First-principles data

the transition state of the gas-phase ligand exchange TaH2I3 + SiH4 → TaH3I2 + SiH3I, singlet path by ωB97X-D3(BJ) → length of the forming Si–I bond 2.66 Å, Mayer bond order of the forming Si-I bond 0.72